Q: What does rev-vdW-DF2 give for Mo2Rh [#67]?
A: The average DOS within approximately ±0.2 eV of the Fermi level is 0.800 states/eV per atom.

Q: What does DFT (r2SCAN) give for MgAu2Sn [Fm-3m]?
A: The average DOS within approximately ±0.2 eV of the Fermi level is 0.261 states/eV per atom, the average band velocity magnitude at E_F is 11.79 10⁵ m/s, the Drude plasma energy ħω_p averaged over directions is 6.833 eV and the product of resistivity and electron mean free path, averaged over directions is 12.15 10⁻¹⁶ Ω m².